Calculated properties

r2SCAN meta-GGA gives CuCo5 (Cmmm) (+2.25% biaxial strain in the (100) plane, other dimensions held) (remark: doubtful) an energy relative to the unstrained cell of 14.24 meV/atom.
r2SCAN meta-GGA gives Cd2Ge3O8 (C2/m) (+2.4% uniaxial strain along [100]) an energy relative to the unstrained cell of 3.014 meV/atom and a uniaxial stress, positive in tension of 3.727 GPa.
HSE06 hybrid DFT gives chalcopyrite CuGaS2 (uniaxially strained by +1.5% along [100], zero transverse strain) (remark: doubtful: two programs disagree under PBEsol) an energy relative to the unstrained cell of 1.226 meV/atom.
PET-OMat-S+D3(BJ) (machine-learned potential) gives trigonal W2Mo2S5Te3 (P3m1) (uniaxially strained by -2.4% along [11-20], zero transverse strain) an energy relative to the unstrained cell of 6.922 meV/atom and a uniaxial stress, positive in tension of -4.774 GPa.
vdW-DF3-opt1 predicts that trigonal HgMg2S2Te (P3m1) (+0.5% [0001] uniaxial strain) has an energy relative to the unstrained cell of 0.088 meV/atom and a uniaxial stress, positive in tension of 0.280 GPa.
SevenNet-0 (machine-learned potential) gives orthorhombic Sr2Cu3O5 (Cmmm) (uniaxially strained by +1.6% along [100], zero transverse strain) an energy relative to the unstrained cell of 2.476 meV/atom and a uniaxial stress, positive in tension of 3.576 GPa.
MACE-MPA-0+D3(BJ) (machine-learned potential) predicts that trigonal In2Al2STe3 (P3m1) (+2% biaxial strain parallel to (0001), zero out-of-plane strain) has an energy relative to the unstrained cell of 6.026 meV/atom and a mean in-plane stress, positive in tension of 1.490 GPa.
PET-OMAD-S (machine-learned potential) predicts that tetragonal Ca5PdAg4 (P4/mmm) (uniaxially strained by +1% along [100], zero transverse strain) has an energy relative to the unstrained cell of 0.485 meV/atom and a uniaxial stress, positive in tension of 0.654 GPa.